Computed values

Al2SiO5 glass, reaction Al-O + NH3 → Al-NH2 + H-O of one molecule with one Al-O bond, for one representative 1.8 Å Al–O bond, attacked Al coordinated by 4 O, leaving O by 3 Al, at 123° and 127° to the breaking bond by r2SCAN+rVV10 (remark: this method missed its lab check on reaction energies; a learned potential made the glass; other bonds change too; the search is unsure in glasses with a metal; the attacked bond doesn't fully break) -> E(product) − E(empty glass) − E(free molecule) 2.30 eV
ZnSnO3 glass, reaction Zn-O + H2 → Zn-H + H-O of one molecule with one Zn-O bond, at one 2 Å bond between the attacked Zn (bonded to 4 O) and the leaving O (bonded to 1 Zn and 2 Sn, at 102° and 117° to the bond), selected for its low transition state by r2SCAN+rVV10 (remark: this method missed its lab check on reaction energies; a learned potential made the glass; other bonds change too; the search is unsure in glasses with a metal; reducing the cations instead may be far more favourable) -> E(product) − E(empty glass) − E(free molecule) 0.55 eV
reaction C2H2* → 2 CH* on Al/Cu-terminated θ-CuAl2(101) by optB88-vdW//rev-vdW-DF2 (remark: not checked against measurements) -> surface reaction energy ΔE, each adsorbate in its own cell 0.76 eV
Br transfer from Al(N(CH3)2)Br* to the Al-terminated D023-ZrAl3(110) surface, forming Al(N(CH3)2)* + Br* by rev-vdW-DF2 (remark: this method puts whole depositions too far uphill) -> surface reaction energy ΔE, each adsorbate in its own cell 0.38 eV
reaction Ir(EtCp)(cod)* + O* → Ir(cod)* + cyclo[C(CH2CH3)(O)CHCHCHCH]* on Ir(100), cod: 1,5-cyclooctadiene by RPBE//rev-vdW-DF2 (remark: this method puts whole depositions too far uphill) -> surface reaction energy ΔE, each adsorbate in its own cell -2.67 eV
reaction Al(CH3)3* → Al(CH3)2* + CH3* on Al-terminated γ-TiAl(110) precovered with 17.5 F per nm², surface cell area 1.37 nm² by optB88-vdW//rev-vdW-DF2 (remark: this method puts whole depositions too far uphill; the surface itself rearranges; an adsorbed state may be short-lived; the layer rearranges into a lower form than its reference; the layer has a lower arrangement that the search missed; the search may have missed a lower arrangement of the layer; may include a further rebuilding of the surface) -> surface reaction energy ΔE, each adsorbate in its own cell -1.31 eV
MgSiO3 glass, reaction Mg-O + NH3 → Mg-NH2 + H-O of one molecule with one Mg-O bond, minimum from a search over such bonds by r2SCAN+rVV10 (remark: this method missed its lab check on reaction energies; a learned potential made the glass; the search is unsure in glasses with a metal; the attacked bond doesn't fully break) -> E(product) − E(empty glass) − E(free molecule) -0.56 eV
SiH4(ads) → SiH3(ads) + H(ads) on Ru(10-15) at a Si precoverage of 5.9 nm⁻², surface cell area 1.35 nm² by r2SCAN+rVV10//rev-vdW-DF2 (remark: not checked against measurements; it may split as it lands) -> surface reaction energy ΔE, each adsorbate in its own cell -1.25 eV
the reaction Hf(NH3)Cl3* → HfCl3* + NH3* on Hf/N-terminated HfN(100) by RPBE//rev-vdW-DF2 (remark: this method puts whole depositions too far uphill) -> surface reaction energy ΔE, each adsorbate in its own cell 0.24 eV
bare cubic TaN(100), distorted, reaction BH3 → BH2* + H* (dissociative adsorption), 1.54 nm² cell by r2SCAN+rVV10 (remark: not checked against measurements; a structure isn't fully relaxed; its electronic state is in doubt; the ideal slab's distortion is peculiar to this cell) -> reaction energy ΔE, separated reactants → product -2.08 eV
the reaction CHCHCHCHC* → CHCHCHC* + CH* on Pt(111) by optB88-vdW//rev-vdW-DF2 (remark: not checked against measurements) -> surface reaction energy ΔE, each adsorbate in its own cell -0.03 eV
HfSiO4 glass, reaction Hf-O + HBr → Hf-Br + H-O of one molecule with one Hf-O bond, r(Hf–O) = 2.01 Å, θ(Hf–O–Si) = 103°, one bond selected for low ETS, attacked Hf CN = 6 (O), leaving O CN = 1 (Si) + 1 (Hf) by r2SCAN+rVV10 (remark: this method missed its lab check on reaction energies; a learned potential made the glass; other bonds change too; the search is unsure in glasses with a metal; the molecule falls apart with no barrier; the attacked bond doesn't fully break) -> E(product) − E(empty glass) − E(free molecule) -0.81 eV
Al(CH3)3(ads) → Al(CH3)2(ads) + CH3(ads) on Al3Ta(110) (Al termination, Al precoverage 17.2 nm⁻²), surface cell area 1.4 nm² by r2SCAN+rVV10//rev-vdW-DF2 (remark: this method puts whole depositions too far uphill; the surface itself rearranges) -> surface reaction energy ΔE, each adsorbate in its own cell 0.00 eV
hydrogenated amorphous silicon-carbon alloy (a-SiC:H) with 42 at.% H (model composition Si40C44H60), reaction Si-CH3 + HBr → Si-Br + CH4 of one molecule with one Si-CH3 bond, single bond site chosen for a low-lying transition state (Si–C, 1.87 Å), Si attacked with 1 H and 3 C bonded, C leaving with 3 H and 1 Si bonded at 107°, 112° and 114° to the bond by PBE0-D3(BJ) on r2SCAN+rVV10 geometries (remark: the same calculation in r2SCAN+rVV10 missed its lab check on reaction energies; the glass is a bond-switching model) -> energy change on reaction (starting from the free gas and the empty glass, by-product lost to the gas phase, negative if energetically favoured) -1.26 eV
reaction step from NiCl2* and Si(CH3)3* to NiCl* and SiCl(CH3)3* on the Ni(111) facet by RPBE//rev-vdW-DF2 (remark: this method puts whole depositions too far uphill) -> surface reaction energy ΔE, each adsorbate in its own cell 0.30 eV
elementary step *CH3C(O)CHCCH → *CH2C(O)CHCCH + *H over Sc/Si-terminated ScSi(010) (lattice parameters ordered c < a < b) by r2SCAN+rVV10//rev-vdW-DF2 (remark: not checked against measurements) -> surface reaction energy ΔE, each adsorbate in its own cell 0.15 eV
surface reaction SiH3CH3(ads) → CH3(ads) + SiH3(ads) on Ni/Si-terminated NiSi(111) with preadsorbed Si at a coverage of 2.6 nm⁻², surface cell area 1.16 nm² by r2SCAN+rVV10//rev-vdW-DF2 (remark: not checked against measurements) -> surface reaction energy ΔE, each adsorbate in its own cell -0.94 eV
clean, OH-free siloxane surface of α-quartz SiO2(0001), reaction WF6 → WF5* + F* (dissociative adsorption), 1.44 nm² supercell by HSE06-D3(BJ)//r2SCAN+rVV10 (remark: not checked against measurements; another bond may react more easily; may be largely strain) -> product energy relative to the isolated reactants 2.22 eV
reaction MoO(acac)2(OH)* + H* → MoO(acac)2* + H2O* on Mo(111), acac: acetylacetonate by r2SCAN+rVV10//rev-vdW-DF2 (remark: this method puts whole depositions too far uphill; close to its periodic image, so may depend on the cell's size) -> surface reaction energy ΔE, each adsorbate in its own cell 1.33 eV
AlClI3* dissociating to AlI3* + Cl* on Al/Cu-terminated η2-CuAl(001) (b < c < a) by RPBE//rev-vdW-DF2 (remark: this method puts whole depositions too far uphill) -> surface reaction energy ΔE, each adsorbate in its own cell -0.31 eV
dissociation of adsorbed AlH(CH3)2 into adsorbed Al(CH3)2 and H on Al/Ni-terminated NiAl(110) with 7.5 preadsorbed Cl atoms per nm², surface cell area 0.94 nm² by rev-vdW-DF2 (remark: this method puts whole depositions too far uphill; the layer rearranges into a higher form than its reference, and a lower one may exist) -> surface reaction energy ΔE, each adsorbate in its own cell -0.22 eV
Hf2Si2O5N2 glass, reaction Si-N + H2 → Si-H + H-N of one molecule with one Si-N bond, at one 1.74 Å bond picked as typical, with the attacked Si bonded to 1 O and 3 N, and the leaving N to 2 Si and 1 Hf at angles of 91° and 138° to the bond by PBE0-D3(BJ) on r2SCAN+rVV10 geometries (remark: the same calculation in r2SCAN+rVV10 missed its lab check on reaction energies; a learned potential made the glass; the search is unsure in glasses with a metal; the attacked bond doesn't fully break) -> E(product) − E(empty glass) − E(free molecule) 1.05 eV
β-Si3N4(0001) with NH2 and NH coverages of 6.0 and 6.0 nm⁻², etch step (*N)2(*NH)SiCl + HCl(g) → (*N)(*NH)SiCl2 + *NH (HCl breaking the Si-N back bond (to *N)), 1.50 nm² surface cell by HSE06-D3(BJ)//r2SCAN+rVV10 (remark: not checked against measurements) -> ΔE (separated reactants → product) 1.92 eV, reaction energy at the most favourable site found (product relative to separated reactants) 0.78 eV
Ta(110) with 3.3 Br per nm² on its terrace, etch step *TaBr2 + *Br → TaBr3(g) (the Ta is an adatom, and takes Br from the terrace), 1.23 nm² cell by rev-vdW-DF2//r2SCAN+rVV10 (remark: not checked against measurements) -> reaction energy to the adsorbed product in its lowest form found 0.26 eV